## amorphous InGaZnO4 (cooled at 270 K/ps), O atom (neighbours Ga at 1.82 Å (which has 4 O), In at 2.02 Å (6 O), Zn at 2.06 Å (5 O)), defect-free, quenched sample 3, 1 eV broadening, energy scale calibrated to ZnO's measured peak
r²SCAN with half a core hole results
remark: such values missed their lab check; a learned potential made the glass
leading-edge position of the O K-edge XAS at σ_abs = 0.25 Mb: 531.85 eV
O K-edge XAS intensity-weighted average energy (IWAE, 528–548 eV): 538.83 eV
location of the 1st of 4 maxima in the O K-edge absorption cross-section: 533.4 eV
position of the 2nd of 4 oxygen K-edge absorption peaks: 535.1 eV
position of the 3rd of 4 oxygen K-edge X-ray absorption peaks: 541.5 eV
O K-edge XAS peak position (4th of 4 peaks): 545.0 eV